DFT results

La5YCo3 intermetallic (C2/m, monoclinic) by DFT (r2SCAN) => electrons per atom (filled shells, La 5d) 2.3, band centre from the Fermi level (filled shells, La 5d) -1.62 eV, electrons per atom (filled shells, La 4f) 0.2, band centre from the Fermi level (filled shells, La 4f) -1.42 eV, electrons per atom (filled shells, Y 4d) 1.8, band centre from the Fermi level (filled shells, Y 4d) -1.51 eV